r2SCAN+D4 run on Er2SbCl2 (P-3m1) (remark: 4f moments left out) finished: net moment = 0.00 μB per atom
DFT (r2SCAN) run on cubic Nb4Ga2C (Fd-3m, No. 227) finished: net moment = 0.00 μB per atom